{"compound": "amorphous InGaZnO4 generated with a cooling rate of 3 K/ps", "system": "In atom (neighbours O at 2.09, 2.10, 2.19, 2.20 and 2.22 Å; nearest metal Zn at 3.25 Å; 3.51 Å from the defect) at an O vacancy (charge +1; the missing O was bonded to 3 Ga; nearest metals Ga at 1.8 Å, Ga at 2.0 Å, Ga at 2.4 Å, Ga at 2.8 Å and Zn at 3.4 Å)", "method": "r2SCAN meta-GGA", "remark": "not checked against measurements; a learned potential made the glass; this method's Ga and In couplings were 30 to 70% too small in two measured radicals; the isotropic part lacks core polarization; this form is never the stable one in HSE06", "isotropic ¹¹⁵In hyperfine coupling [MHz]": -27.9, "principal ¹¹⁵In hyperfine value (smallest in size) [MHz]": -27.4, "principal ¹¹⁵In hyperfine value (middle in size) [MHz]": -27.8, "principal ¹¹⁵In hyperfine value (largest in size) [MHz]": -28.6}